Simulation summary

amorphous HfO2 with 6.7 OH per nm², reaction O-H* + MoO2Cl2 → O-MoO2Cl* + HCl at a full inhibitor layer of bis(dimethylamino)dimethylsilane (bound by SiMe2(NMe2)2 + H* → SiC4H12N* + C2H7N; 1.7 per nm²), less one molecule per cell,, 1.19 nm² cell by HSE06-D3(BJ)//r2SCAN+rVV10 (remark: not checked against measurements; a lower path may exist; from a constrained structure, not a true saddle; includes a rearrangement of the surface; one patch of a glass that a learned potential made; the top may be a constrained point on the way into the layer) -> transition-state energy (relative to the separated reactants) -0.88 eV, shift of the transition-state energy by the inhibitor (inhibited less uninhibited surface, each at its best site) 0.27 eV
theta-TaN(0001), NH-terminated, with NH filling all sites of the next N layer, (dimethylamino)trimethylsilane adsorbed, supercell area of 0.89 nm² by transition-state theory on optB88-vdW//r2SCAN+rVV10 (remark: not checked against measurements; a structure isn't fully relaxed; its electronic state is in doubt) -> Arrhenius activation energy of molecular desorption (250 °C) 0.67 eV, log10 of the rate constant of molecular desorption in s⁻¹ (150 °C) 9.5, log10 of the rate constant of molecular desorption in s⁻¹ (250 °C) 11.0, log10 of the rate constant of molecular desorption in s⁻¹ (350 °C) 12.0, log10 of the rate constant of molecular desorption in s⁻¹ (450 °C) 12.7
bare Cu(111), tricarbonyl(trimethylenemethane)ruthenium adsorbed on a full inhibitor layer of imidazole (bound by imidazole → C3H3N2* + ½ H2; 6.1 per nm²), less one molecule per cell,, 1.48 nm² cell by optB88-vdW//r2SCAN+rVV10 (remark: not checked against measurements) -> molecular adsorption energy (negative if bound) -0.72 eV
amorphous Al2O3 surface with 7.2 F atoms per nm², tricarbonyl(trimethylenemethane)ruthenium adsorbed on a full inhibitor layer of aniline (bound by aniline → aniline*; 0.9 per nm²), supercell area of 1.11 nm² by ωB97M-V//r2SCAN+rVV10 (remark: not checked against measurements; one patch of a glass that a learned potential made; the slab has a lower form) -> molecular adsorption energy (negative if bound) -0.74 eV
amorphous Ta2O5 with 4.7 OH per nm², carrying the product of O-H* + Ru(acac)2(CO)2 → O-Ru(acac)(CO)2* + Hacac, reaction Ru(acac)(CO)2* + H2 → RuH(CO)2* + Hacac, supercell area of 1.27 nm² by optB88-vdW//r2SCAN+rVV10 (remark: not checked against measurements; one patch of a glass that a learned potential made; the precursor's own reaction is doubtful; the reference surface relaxed to a lower form; the slab has a lower form) -> reaction energy (from the separated reactants to the adsorbed products) 0.39 eV, reaction energy (from the separated reactants to the separated products) 1.17 eV, desorption energy of the gaseous product 0.78 eV
SiOCH, modeled as methylated amorphous SiO2 with 2.8 Si-CH3 and 1.4 OH per nm², reaction O-H* + Co(iPr-amd)2 → O-Co(iPr-amd)* + HiPr-amd (Co(iPr-amd)2 = bis(N,N'-diisopropylacetamidinato)cobalt) at a full inhibitor layer of (dimethylamino)trimethylsilane (bound by SiMe3(NMe2) + H* → SiC3H9* + C2H7N; 0.7 per nm²), cell footprint 1.45 nm², gas pressure set to 10 Pa by transition-state theory on rev-vdW-DF2//r2SCAN+rVV10 (remark: not checked against measurements; its electronic state is in doubt; one patch of a glass that a learned potential made; the slab may have a lower form; with estimated vibrations) -> Arrhenius activation energy of desorption of the gaseous product (250 °C) 1.02 eV, log10 of the rate constant of desorption of the gaseous product in s⁻¹ (250 °C) 9.7
Si(100)(2×1) saturated with one OH/H pair per dimer (all OH on one side of the row), reaction Si-H* + MoCl5 → Si-Cl* + MoHCl4, supercell area of 1.18 nm² by r2SCAN+rVV10 -> Si-Cl distance at the transition state (a bond that the reaction forms) 2.36 Å, Mo-H distance at the transition state (a bond that the reaction forms) 1.85 Å, Si-H distance at the transition state (a bond that the reaction breaks) 1.64 Å, lower bound on the transition state's imaginary frequency 45 cm-1
clean TiN(100) surface, reaction RuCpEt(CO)2 → C9H9O2Ru* + H* (by C-H scission, with the H going to the surface's N; RuCpEt(CO)2 = dicarbonyl(cyclopentadienyl)(ethyl)ruthenium), supercell area of 1.16 nm² by RPBE//r2SCAN+rVV10 (remark: r2SCAN+rVV10 missed its lab check on barriers) -> activation barrier (from the adsorbed state) 1.30 eV, transition-state energy (relative to the separated reactants) 1.77 eV
bare Ru(10-10), tetrakis(dimethylamido)hafnium adsorbed on a full inhibitor layer of aniline (bound by aniline → C6H6N* + ½ H2; 3.3 per nm²), 0.92 nm² cell by transition-state theory on optB88-vdW//r2SCAN+rVV10 (remark: not checked against measurements; crowded by its periodic images; its electronic state is in doubt; r2SCAN+rVV10's magnetism here may be an artefact; with estimated vibrations) -> Arrhenius activation energy of molecular desorption (250 °C) 1.12 eV, log10 of the rate constant of molecular desorption in s⁻¹ (150 °C) 5.7, log10 of the rate constant of molecular desorption in s⁻¹ (250 °C) 8.3, log10 of the rate constant of molecular desorption in s⁻¹ (350 °C) 10.0
clean (0001) facet of Co, reaction [C2H5O]* + MoCl5 → Cl* + [C2H5O]MoCl4* at a full inhibitor layer of ethanol (bound by EtOH → C2H5O* + ½ H2; 5.4 per nm²), supercell area of 1.47 nm² by rev-vdW-DF2//r2SCAN+rVV10 (remark: not checked against measurements; its electronic state is in doubt) -> reaction energy (from the separated reactants to the adsorbed products) -1.13 eV
amorphous Si3N4 with 4.3 NH2 and 4.3 NH per nm², reaction [C2H4S2]H* + Hf(NMe2)4 → [C2H4S2]Hf(NMe2)3* + HNMe2 (Hf(NMe2)4 = tetrakis(dimethylamido)hafnium) at a full inhibitor layer of 1,2-ethanedithiol (bound by ethanedithiol + NH2* → C2H5S2* + NH3; 3.4 per nm²), less one molecule per cell,, 1.16 nm² cell, gas at 10 Pa by transition-state theory on optB88-vdW//r2SCAN+rVV10 (remark: not checked against measurements; its edge-sharing tetrahedra may be unusually reactive; one patch of a glass that a learned potential made; the reference layer relaxed to a lower form; the slab has a lower form; with estimated vibrations) -> log10 of the net rate per site in s⁻¹, ignoring competing reactions (150 °C) 4.1, log10 of the net rate per site in s⁻¹, ignoring competing reactions (250 °C) 4.0, log10 of the net rate per site in s⁻¹, ignoring competing reactions (350 °C) 3.4
hydroxylated wurtzite ZnO(0001), with 5.6 bridging OH per nm², reaction [C6H5N]H* + MoCl5 → [C6H5N]MoCl4* + HCl at a full inhibitor layer of aniline (bound by aniline + OH* → C6H6N* + H2O; 4.9 per nm²), 1.44 nm² cell by r2SCAN+rVV10 (remark: not checked against measurements; from a constrained structure, not a true saddle; the adsorbed precursor is ionized, so this holds only at about one per cell; the polar slab has an unscreened field) -> activation barrier (from the adsorbed state) 4.16 eV
unpassivated (010)-oriented NiSi (Pnma axes, with b the smallest lattice constant), reaction Ru(EtCp)2 → C14H17Ru* + H* (by C-H scission; Ru(EtCp)2 = bis(ethylcyclopentadienyl)ruthenium) at a full inhibitor layer of aniline (bound by aniline → C6H6N* + H*; 2.7 per nm²), cell footprint 1.13 nm², gas pressure set to 10 Pa by transition-state theory on rev-vdW-DF2//r2SCAN+rVV10 (remark: not checked against measurements; from a constrained structure, not a true saddle; the slab has a lower form; the top may be a constrained point on the way into the layer; with estimated vibrations) -> log10 of the net rate per site in s⁻¹, ignoring competing reactions (150 °C) -12.0, log10 of the net rate per site in s⁻¹, ignoring competing reactions (250 °C) -9.9, log10 of the net rate per site in s⁻¹, ignoring competing reactions (350 °C) -8.5
4H-SiC(0001), with one H on each top Si atom, reaction Si-H* + HfCp(NMe2)3 → Si-NMe2* + HfH(C5H5)(NMe2)2 (HfCp(NMe2)3 = (cyclopentadienyl)tris(dimethylamido)hafnium), 0.98 nm² cell by r2SCAN+rVV10 (remark: on the hexagonally stacked one of this polytype's two terraces) -> Si-N distance at the transition state (a bond that the reaction forms) 1.95 Å, Hf-H distance at the transition state (a bond that the reaction forms) 2.43 Å, Si-H distance at the transition state (a bond that the reaction breaks) 1.95 Å, lower bound on the transition state's imaginary frequency 131 cm-1
clean TiC(100) surface, reaction Ru(tmm)(CO)3 → Ru(tmm)(CO)2* + CO* (Ru(tmm)(CO)3 = tricarbonyl(trimethylenemethane)ruthenium), supercell area of 1.21 nm² by rev-vdW-DF2//r2SCAN+rVV10 (remark: r2SCAN+rVV10 missed its lab check on barriers; a lower, reacted state exists) -> activation barrier (from the adsorbed state) 0.67 eV
clean (110) facet of Mo, MoO2Cl2 adsorbed on a full inhibitor layer of benzenethiol (bound by PhSH → C6H5S* + ½ H2; 2.0 per nm²), supercell area of 1.54 nm² by r2SCAN+rVV10 (remark: not checked against measurements; the inhibitors move aside, over an unknown barrier) -> molecular adsorption energy (negative if bound) -2.33 eV
wurtzite CoO(0001) with 5.7 bridging OH per nm² (a model of cobalt's native oxide) versus amorphous SiO2 with 4.1 OH per nm², initial uptake of bis(cyclopentadienyl)dimethylhafnium with no inhibitor, precursor at 10 Pa by transition-state theory on r2SCAN+rVV10 (no better than guessing on published processes) (remark: this method missed its lab check on sticking probabilities; first steps on ideal surfaces, not a film's selectivity; one patch of a glass that a learned potential made; the slab has a lower form; this approach missed its lab check on selectivity; uptake on oxidised Co is rough) -> log10 of the uptake rate on oxidised Co over that on SiO2 (150 °C) -3.0, log10 of the uptake rate on oxidised Co over that on SiO2 (250 °C) -3.6, log10 of the uptake rate on oxidised Co over that on SiO2 (350 °C) -3.7
clean (111) facet of Pt, reaction [C4H9S]* + MoCl5 → Cl* + [C4H9S]MoCl4 at a full inhibitor layer of butanethiol (bound by BuSH → C4H9S* + ½ H2; 5.4 per nm²), cell footprint 1.67 nm², gas pressure set to 10 Pa by transition-state theory on optB88-vdW//r2SCAN+rVV10 (remark: not checked against measurements; a lower path may exist; each molecule is taken to wait as the bound ion; from a constrained structure, not a true saddle; its electronic state is in doubt; the adsorbed precursor is ionized, so this holds only at about one per cell; the separated products may be too high; the top may be a constrained point on the way into the layer; with estimated vibrations) -> log10 of the net rate per site in s⁻¹, ignoring competing reactions (250 °C) -12.4, log10 of the net rate per site in s⁻¹, ignoring competing reactions (400 °C) -9.8, log10 of the net rate per site in s⁻¹, ignoring competing reactions (550 °C) -8.2
hydroxylated m-ZrO2(-111) with 4.5 nm⁻² bridging OH, after O-H* + MoOCl4 → O-MoOCl3* + HCl, H2 adsorbed, supercell area of 1.33 nm² by transition-state theory on HSE06-D3(BJ)//r2SCAN+rVV10 (remark: not checked against measurements) -> log10 of the rate constant of molecular desorption in s⁻¹ (150 °C) 12.8
disordered RuO2 adlayer on Ru(0001) with surface OH coverage of 3.8 per nm² (model of native RuOx on Ru), reaction O-H* + Ru(acac)3 → O-Ru(acac)2* + Hacac (Ru(acac)3 = tris(acetylacetonato)ruthenium), cell footprint 1.57 nm², gas pressure set to 10 Pa by transition-state theory on r2SCAN+rVV10 (remark: this method missed its lab check on sticking probabilities; one patch of a glass that a learned potential made) -> Arrhenius activation energy of the reaction from the adsorbed state (250 °C) 1.27 eV, log10 of the prefactor of the reaction from the adsorbed state in s⁻¹ (250 °C) 13.0, log10 of the rate constant of the reaction from the adsorbed state in s⁻¹ (250 °C) 0.8, log10 of the reverse rate constant in s⁻¹ (250 °C) 3.4, log10 of the reaction probability per collision (250 °C) -3.7
clean (110) facet of W, reaction HfCl4 → HfCl3* + Cl* at a full inhibitor layer of acetone (bound by acetone → C3H5O* + ½ H2; 4.7 per nm²), cell footprint 1.48 nm², gas pressure set to 10 Pa by transition-state theory on r2SCAN+rVV10 (remark: not checked against measurements; from a constrained structure, not a true saddle; the top may be a constrained point on the way into the layer; with estimated vibrations) -> log10 of the prefactor of the reaction from the adsorbed state in s⁻¹ (250 °C) 12.1, log10 of the rate constant of the reaction from the adsorbed state in s⁻¹ (250 °C) 9.5
bare WC(0001), W-terminated, tricarbonyl(trimethylenemethane)ruthenium adsorbed, supercell area of 0.88 nm² by rev-vdW-DF2//r2SCAN+rVV10 (remark: not checked against measurements; the adsorbed molecule has a nearly broken bond) -> molecular adsorption energy (negative if bound) -5.86 eV
native oxide of molybdenum, modeled as amorphous MoO3 with 4.1 OH per nm², tetrakis(dimethylamido)hafnium adsorbed on a full inhibitor layer of bis(dimethylamino)dimethylsilane (bound by SiMe2(NMe2)2 + H* → SiC4H12N* + C2H7N; 2.0 per nm²), cell footprint 1.46 nm², gas pressure set to 10 Pa by transition-state theory on rev-vdW-DF2//r2SCAN+rVV10 (remark: not checked against measurements; one patch of a glass that a learned potential made; with estimated vibrations) -> log10 of the equilibrium fractional coverage by the intact molecule, ignoring reactions (250 °C) -8.7
Si0.5Ge0.5(100):OH,H with OH on Si and H on Ge in each dimer, alternating sides along the row, reaction Ge-H* + MoOCl4 → Ge-MoOCl3* + HCl, supercell area of 1.22 nm² by HSE06-D3(BJ)//r2SCAN+rVV10 (remark: r2SCAN+rVV10 missed its lab check on barriers; one random arrangement of the alloy) -> transition-state energy (relative to the separated reactants) -0.96 eV
amorphous Si2N2O (1.7 NH2/nm², 3.4 OH/nm², 3.4 NH/nm²), reaction Mo(PhEt)2 → Mo(PhEt)* + PhEt (Mo(PhEt)2 = bis(ethylbenzene)molybdenum), supercell area of 1.18 nm² by r2SCAN+rVV10 (remark: not checked against measurements; a structure isn't fully relaxed; its edge-sharing tetrahedra may be unusually reactive; one patch of a glass that a learned potential made; the slab has a lower form) -> reaction energy (from the separated reactants to the separated products) 1.48 eV